Calculated properties

monoclinic Ba$_{3}$NbV$_{2}$O$_{9}$ (space group Cm, no. 8)
functional: r2SCAN+U
average Bader volume per Ba atom: 20.4 Å3
average Bader volume per Nb atom: 8.9 Å3
average Bader volume per V atom: 7.5 Å3
average Bader volume per O atom: 12.2 Å3

rhombohedral Ca$_{4}$Te$_{3}$ (space group R-3m, no. 166)
functional: r2SCAN+rVV10
average Bader volume per Ca atom: 23.2 Å3
average Bader volume per Te atom: 49.6 Å3

NiGe3P4 (space group I-42m)
functional: r2SCAN meta-GGA
average Bader volume per Ni atom: 13.8 Å3
average Bader volume per Ge atom: 16.9 Å3
average Bader volume per P atom: 21.5 Å3

orthorhombic Na$_{2}$PdSiP$_{2}$ (space group Ibam, no. 72)
functional: r2SCAN meta-GGA
average Bader volume per Na atom: 9.6 Å3
average Bader volume per Pd atom: 19.5 Å3
average Bader volume per Si atom: 9.3 Å3
average Bader volume per P atom: 30.2 Å3

triclinic C$_{8}$H$_{4}$F$_{4}$N$_{2}$O (space group P-1, no. 2)
functional: r2SCAN+rVV10
average Bader volume per C atom: 7.6 Å3
average Bader volume per H atom: 5.5 Å3
average Bader volume per O atom: 17.7 Å3
average Bader volume per N atom: 11.9 Å3
average Bader volume per F atom: 15.6 Å3

Fe2TcCl8 (space group C2/m)
functional: r2SCAN+U+rVV10
average Bader volume per Fe atom: 12.9 Å3
average Bader volume per Tc atom: 12.4 Å3
average Bader volume per Cl atom: 29.6 Å3

Ti4CoNi (space group P4/mmm)
functional: r2SCAN meta-GGA
average Bader volume per Ti atom: 12.4 Å3
average Bader volume per Co atom: 17.8 Å3
average Bader volume per Ni atom: 17.8 Å3

tetragonal HfTi$_{2}$Bi (space group P4/mmm, no. 123)
functional: r2SCAN meta-GGA
average Bader volume per Hf atom: 21.4 Å3
average Bader volume per Ti atom: 15.4 Å3
average Bader volume per Bi atom: 28.8 Å3

orthorhombic Nb$_{12}$RhAu$_{3}$ (space group Pmmm, no. 47)
functional: r2SCAN meta-GGA
average Bader volume per Nb atom: 16.0 Å3
average Bader volume per Rh atom: 21.2 Å3
average Bader volume per Au atom: 22.8 Å3

Na2Sr3ThS6 (space group C2/m)
functional: r2SCAN+rVV10
average Bader volume per Na atom: 9.5 Å3
average Bader volume per Sr atom: 18.6 Å3
average Bader volume per Th atom: 21.1 Å3
average Bader volume per S atom: 35.0 Å3

6H-Ba$_{3}$EuRu$_{2}$O$_{9}$
functional: r2SCAN meta-GGA
average Bader volume per Ba atom: 23.4 Å3
average Bader volume per Eu atom: 14.6 Å3
average Bader volume per Ru atom: 9.9 Å3
average Bader volume per O atom: 13.4 Å3

monoclinic Ag(NO$_{3}$)$_{2}$ (space group C2/c, no. 15)
functional: r2SCAN+rVV10
average Bader volume per Ag atom: 16.4 Å3
average Bader volume per N atom: 5.9 Å3
average Bader volume per O atom: 14.9 Å3

monoclinic CdTaO$_{3}$F (space group P2$_{1}$/m, no. 11)
functional: r2SCAN meta-GGA
average Bader volume per Cd atom: 14.8 Å3
average Bader volume per Ta atom: 9.6 Å3
average Bader volume per O atom: 14.9 Å3
average Bader volume per F atom: 13.7 Å3

Li2V2Se3S (space group P3m1)
functional: r2SCAN meta-GGA
average Bader volume per Li atom: 3.6 Å3
average Bader volume per V atom: 10.6 Å3
average Bader volume per Se atom: 27.7 Å3
average Bader volume per S atom: 25.4 Å3

monoclinic La$_{8}$Ga$_{2}$Al (space group C2/m, no. 12)
functional: r2SCAN meta-GGA
average Bader volume per La atom: 30.4 Å3
average Bader volume per Ga atom: 34.1 Å3
average Bader volume per Al atom: 37.6 Å3

monoclinic Ca$_{4}$LaAg$_{2}$ (space group P2$_{1}$/m, no. 11)
functional: r2SCAN meta-GGA
average Bader volume per Ca atom: 21.4 Å3
average Bader volume per La atom: 40.2 Å3
average Bader volume per Ag atom: 52.7 Å3

C14H20N2O2 (space group P21)
functional: r2SCAN+rVV10
average Bader volume per C atom: 8.9 Å3
average Bader volume per H atom: 6.0 Å3
average Bader volume per O atom: 16.6 Å3
average Bader volume per N atom: 10.3 Å3

monoclinic KSnVSe$_{4}$ (space group Pm, no. 6)
functional: r2SCAN+rVV10
average Bader volume per K atom: 22.1 Å3
average Bader volume per Sn atom: 16.6 Å3
average Bader volume per V atom: 10.8 Å3
average Bader volume per Se atom: 33.8 Å3

orthorhombic HfPd (space group Cmcm, no. 63)
functional: r2SCAN meta-GGA
average Bader volume per Hf atom: 14.3 Å3
average Bader volume per Pd atom: 22.6 Å3

monoclinic Y$_{6}$Mg$_{3}$Zn (space group P2$_{1}$/m, no. 11)
functional: r2SCAN meta-GGA
average Bader volume per Y atom: 25.4 Å3
average Bader volume per Mg atom: 29.9 Å3
average Bader volume per Zn atom: 35.8 Å3

Sc5MgRu4 (space group P4/mmm)
functional: r2SCAN meta-GGA
average Bader volume per Sc atom: 11.1 Å3
average Bader volume per Mg atom: 22.9 Å3
average Bader volume per Ru atom: 25.0 Å3

SrZnGe2 (space group Cmcm)
functional: r2SCAN meta-GGA
average Bader volume per Sr atom: 19.6 Å3
average Bader volume per Zn atom: 16.7 Å3
average Bader volume per Ge atom: 26.1 Å3

monoclinic Rb$_{2}$CePaSe$_{4}$ (space group P2/m, no. 10)
functional: r2SCAN+rVV10
average Bader volume per Rb atom: 28.6 Å3
average Bader volume per Ce atom: 22.0 Å3
average Bader volume per Pa atom: 23.3 Å3
average Bader volume per Se atom: 38.6 Å3

orthorhombic K$_{2}$NaCuCl$_{5}$ (space group Cmc2$_{1}$, no. 36)
functional: r2SCAN+U+rVV10
average Bader volume per K atom: 20.3 Å3
average Bader volume per Na atom: 9.4 Å3
average Bader volume per Cu atom: 12.0 Å3
average Bader volume per Cl atom: 31.8 Å3

triclinic C$_{26}$H$_{37}$ClO$_{6}$SSi (space group P1, no. 1)
functional: r2SCAN+rVV10
average Bader volume per H atom: 6.9 Å3
average Bader volume per Si atom: 4.2 Å3
average Bader volume per C atom: 9.3 Å3
average Bader volume per O atom: 17.1 Å3
average Bader volume per S atom: 6.8 Å3
average Bader volume per Cl atom: 29.0 Å3

rhombohedral Ni$_{6}$ZnAl$_{8}$ (space group R-3, no. 148)
functional: r2SCAN meta-GGA
average Bader volume per Ni atom: 21.7 Å3
average Bader volume per Zn atom: 12.9 Å3
average Bader volume per Al atom: 7.4 Å3

tetragonal NbNiRhPt (space group I-4m2, no. 119)
functional: r2SCAN meta-GGA
average Bader volume per Nb atom: 12.0 Å3
average Bader volume per Ni atom: 11.5 Å3
average Bader volume per Rh atom: 15.5 Å3
average Bader volume per Pt atom: 17.9 Å3

rhombohedral HgIn$_{2}$NpI$_{6}$ (space group R3, no. 146)
functional: r2SCAN+U
average Bader volume per Hg atom: 47.4 Å3
average Bader volume per In atom: 32.7 Å3
average Bader volume per Np atom: 21.4 Å3
average Bader volume per I atom: 52.7 Å3

orthorhombic La$_{3}$CuN (space group Pnma, no. 62)
functional: r2SCAN meta-GGA
average Bader volume per La atom: 25.7 Å3
average Bader volume per Cu atom: 31.3 Å3
average Bader volume per N atom: 15.7 Å3

monoclinic YAu$_{11}$In (space group C2/m, no. 12)
functional: r2SCAN meta-GGA
average Bader volume per Y atom: 16.5 Å3
average Bader volume per Au atom: 20.0 Å3
average Bader volume per In atom: 14.8 Å3

cubic HfFeNiAl (space group F-43m, no. 216)
functional: r2SCAN meta-GGA
average Bader volume per Hf atom: 13.0 Å3
average Bader volume per Fe atom: 16.8 Å3
average Bader volume per Ni atom: 16.9 Å3
average Bader volume per Al atom: 8.7 Å3

K2HgPt(CN)6·2H2O (space group P21/c)
functional: r2SCAN+rVV10
average Bader volume per H atom: 2.3 Å3